| crystal | space group | case | method | remark | result |
|---|---|---|---|---|---|
| (11-20)-oriented ZnMgO₂ surface | No. 156 | 4.9 Å thick | rigid-ion Morse (force field) | - | surface energy γ 1.27 J/m2 |
| (11-20)-oriented ZnCdSe₂ surface | No. 156 | 6.2 Å thick | PBEsol | - | E_vac − E_VBM 5.86 eV |
| Al2PAs | R3m | - | TPSS | doubtful: it includes the strain energy of another functional's geometry | heat of formation -0.56 eV per atom |
| AlScN₂ | No. 123 | - | PBEsol | - | lattice parameter along the a axis 3.034 angstrom; c-axis lattice parameter 4.310 angstrom |